DFT results

crystal; symmetry; system; method; N(E) within ~0.4 eV of EF [states/eV per atom]
Pd6Bi5AsSb2; P1; intermediate defect pair; PBEsol; 0.463